When LuMgNO (#51) is calculated with DFT-PBEsol (remark: doubtful), the εs is 31.

When Hg3SSe2 (#156) is calculated with PBEsol+D3(BJ), the calculated energy band gap is 0.0 eV.